Simulation summary

rev-vdW-DF2 run on Ni(cyclo[C(CHCH3)CHCHCHCH]) adsorbed on Al/Ni-terminated NiAl(110) finished: shortest bond from adsorbate Ni to surface Ni = 2.35 Å, shortest interfacial Ni–Al bond, adsorbate Ni to surface Al = 2.42 Å, shortest interfacial C–Al bond, adsorbate C to surface Al = 2.11 Å, max. C-C bond length (adsorbate) = 1.53 Å, maximum Ni-C bond length within the adsorbate = 2.21 Å